Calculated properties

Within SevenNet-0 (machine-learned potential), Ce2S3O (space group Pn-3m) (remark: doubtful: the cell and its end members may not have kept one structure) is found to have an energy of mixing from CeO2 and CeS2 in the Fm-3m structure of 282 meV/atom.